formula & symmetry & theory & result \\
\hline
SrYPt$_4$Si$_4$ & P4mm, tetragonal & r2SCAN & L* 77; CIELAB a* -2; CIELAB b* 18; C* (CIELAB color) 18 \\
C$_{14}$H$_{14}$MoO$_6$ & P$\bar{1}$, triclinic & r²SCAN+rVV10 & m$_e$* at 9° from [110] 11 m0; m$_e$* at 13° from [10$\bar{1}$] 28 m0 \\